Q: What does LDA give for a Bi-on-Se substitution (Bi<sub>Se</sub>) (site 3 of 3) in ordered InSe<sub>0.75</sub>S<sub>0.25</sub> (space group P6<sub>3</sub>mc, No. 186) (1 out of 18)?
A: The computed energy separation between the highest filled and lowest empty states is 0.000 eV.

Q: What does rVV10 give for Cu<sub>2</sub>ZrS<sub>3</sub> (space group P2<sub>1</sub>/m, No. 11)?
A: The cell volume per atom is 19.7 Å^3/atom.

Q: What does MACE-MPA-0 (machine-learned potential) give for Al substituting for Zn in Pd2NiZn (space group P4/mmm) (1 in 8)?
A: The substitution energy E<sub>sub</sub> is -1.17 eV.

Task: estimate the LC-ωPBE result for TiV<sub>2</sub>MoO<sub>10</sub> (space group P4, No. 75).
Answer: computed largest spacing between adjacent energy levels near the Fermi level 7.959 eV and computed energy separation between the highest filled and lowest empty states 7.959 eV

Task: estimate the PBEsol+SOC result for Ni substituting for Cu in TaPtCu4 (space group F-43m) (25% Ni) (remark: doubtful: the average over energy may be far from the value at the Fermi level itself, and can even change the other way).
Answer: N(E) within ~0.4 eV of E<sub>F</sub> 0.504 states/eV per atom

Q: What does r²SCAN+D4 give for a neutral Ba vacancy (V<sub>Ba</sub>) (6-fold site) in Ba<sub>2</sub>AuCu (space group Amm2, No. 38) (simulation box of 24 atoms)?
A: The N(E) within ~0.4 eV of E<sub>F</sub> is 0.682 states/eV per atom.

Q: What does r2SCAN give for a neutral O vacancy (V<sub>O</sub>) (site 3 of 4) in ordered Mg<sub>0.875</sub>Zn<sub>0.125</sub>O (space group P4/mmm, No. 123) (simulation box of 32 atoms)?
A: The average nearest-neighbor outward relaxation at the defect site is -0.034 Å and the largest host-atom relaxation distance is 0.270 Å.

Q: What does rev-vdW-DF2 give for a Zn-on-Mg substitution (Zn<sub>Mg</sub>) (4-fold site) in Mg<sub>2</sub>ScCu (space group P4mm, No. 99) (25% Zn doping)?
A: The N(E) within ~0.4 eV of E<sub>F</sub> is 0.656 states/eV per atom.

Task: estimate the PBEsol result for SrAgVTe<sub>3</sub> (010) (space group P2<sub>1</sub>/m, No. 11) (8.4 Å thick film).
Answer: maximum atom-resolved spin moment 2.223 μ_B

Task: estimate the PET-OMat-S (machine-learned potential) result for In2SnS (space group I-42d).
Answer: cell volume per atom 32.3 Å^3/atom

Q: What does r²SCAN+D3(BJ)-ATM give for the neutral Al self-interstitial (Al<sub>i</sub>) in ordered Sc<sub>0.2</sub>Al<sub>0.8</sub>N (space group I-4m2, No. 119) (simulation box of 50 atoms)?
A: The net magnetic moment of the simulation cell (spin only) is 1 μ_B and the maximum atom-resolved spin moment is 0.221 μ_B.

Q: What does PBEsol give for a neutral In vacancy (V<sub>In</sub>) (site 2 of 7) in In<sub>7</sub>PAsSb<sub>5</sub> (space group P1, No. 1) (simulation box of 28 atoms)?
A: The computed energy separation between the highest filled and lowest empty states is 0.000 eV.

Q: What does rev-vdW-DF2 give for Sn2ZrS6 (space group C2/m)?
A: The lattice parameter along the a axis is 6.365 Å, the unit-cell parameter b is 3.675 Å, the c-axis lattice parameter is 17.53 Å, the density is 4.220 g/cm3, the average nearest-neighbor distance ⟨d<sub>NN</sub>⟩ is 2.584 Å and the avg. distance from Zr to its 6 NNs is 2.570 Å.

Task: estimate the BEEF-vdW result for Ca<sub>2</sub>PtPd (110) (space group Fm-3m, No. 225) (9.7 Å thick film) (remark: doubtful: it includes the strain energy of another functional's geometry).
Answer: surface energy 0.78 J/m2

Q: What does LAK give for Na<sub>3</sub>Cu<sub>3</sub>P<sub>2</sub>Se<sub>8</sub> (space group P1, No. 1) (remark: doubtful: it includes the strain energy of another functional's geometry)?
A: The formation energy is -0.54 eV atom⁻¹.

Task: estimate the RS-DDH result for As substituting for O (next to 1 Sn) in Ruddlesden-Popper Ba2SnO4 (space group I4/mmm) (1 in 20) (remark: doubtful: the run may have ended in a false, metastable or unconverged electronic or spin state).
Answer: computed largest spacing between adjacent energy levels near the Fermi level 2.079 eV and computed energy separation between the highest filled and lowest empty states 0.000 eV